Simulation summary

Si<sub>0.5</sub>Ge<sub>0.5</sub>(100)-2×1:H (one per dimer atom) after H→F exchange at 1.6 per nm², recoil ejection of SiF from the surface, 7.872 eV recoil along the outward surface normal applied to SiF as a unit, 1 Si-Si and 2 Si-Ge surface bonds, Si 1.55 Å beneath the topmost atom, 1.22 nm² supercell, T = 0 K, single MD trajectory | r2SCAN molecular dynamics | force pulling the SiF back (at 10.3 fs): 3.61 eV/Å | force pulling the SiF back (at 19.3 fs): 4.34 eV/Å | force pulling the SiF back (at 32.8 fs): 2.17 eV/Å | force pulling the SiF back (at 47.8 fs): 0.95 eV/Å | force pulling the SiF back (at 64.3 fs): 1.13 eV/Å | force pulling the SiF back (at 83.8 fs): 1.03 eV/Å
chlorine-terminated silicon (111) surface (one Cl per topmost atom) after replacing 5.2 chlorine atoms per square nanometer with fluorine, recoil ejection of SiF from the surface, single trajectory, recoil energy 7.684 eV, whole SiF group kicked along the outward surface normal, 3 Si–Si bonds to the surface, group's Si atom 2.06 Å below the topmost atom, 1.15 nm² cell, 0 K | r2SCAN molecular dynamics | force pulling the SiF back (at 113.58 fs): 0.29 eV/Å